DFT results

r2SCAN+rVV10 run on orthorhombic SnK4Te2Se2 (space group No. 62) finished: √⟨u_a²⟩ of Te at 298 K = 0.182 angstrom, b-axis RMS displacement of Te at 298 K = 0.152 angstrom, Te c-axis RMS displacement at 298 K = 0.164 angstrom, √⟨u_a²⟩ of Se at 298 K = 0.161 angstrom, b-axis RMS displacement of Se at 298 K = 0.134 angstrom, Se c-axis RMS displacement at 298 K = 0.158 angstrom
r2SCAN+rVV10 run on monoclinic PdBa6S5 (space group No. 12), at a temperature of 300 K finished: a-axis lattice thermal conductivity = 4.1 W/(m·K), lattice thermal conductivity along the b axis = 3.8 W/(m·K), lattice thermal conductivity κ_l in the c direction = 4.2 W/(m·K)
r2SCAN+rVV10 run on cubic HfNa8Sb4 (space group No. 227) (remark: without LO-TO splitting) finished: top zone-centre optical mode = 214 cm-1
r²SCAN run on tetragonal In2Pr2BaO7 (space group No. 136) finished: maximum phonon wavenumber = 677 cm-1, phonon band center = 273 cm-1, Debye temperature from the mean lattice vibrational frequency = 524 K, largest phonon band gap = 0 cm-1, zero-point energy (ZPE) = 50.8 meV/atom, constant-volume specific heat (Cv, 298 K) = 0.332 J/(g K)
r²SCAN run on hexagonal Ga2Mn3Tb3Si (space group No. 189) finished: Si c-axis RMS displacement at 298 K = 0.079 angstrom, root mean square atomic displacement (Si, ⊥ c, 298 K) = 0.101 angstrom
r²SCAN run on rhombohedral IrY3O6 (space group No. 148) finished: formation energy = -3.05 eV atom⁻¹
r2SCAN and HSE06 run on Sr2Fe2OSe2F2 (space group I4/mmm) finished: frequency ω of the strongest infrared-active mode = 416 cm-1, integrated intensity of the strongest infrared absorption band = 1730 km/mol, sum of IR intensities = 4024 km/mol, wavenumber of the highest-lying longitudinal polar phonon = 494 cm-1
r²SCAN run on Er2Ru2O7 (space group Fd-3m), at 300 K finished: lattice thermal conductivity κ_L = 4.4 W/(m·K), isotopically pure lattice thermal conductivity = 4.4 W/(m·K), lattice thermal conductivity of a polycrystal with 100 nm grains = 2.7 W/(m·K), lattice thermal diffusivity = 1.6 mm²/s, constant-volume heat capacity = 2.75 MJ/(m³ K), heat-capacity-weighted anharmonic phonon linewidth as a percentage of frequency = 3.2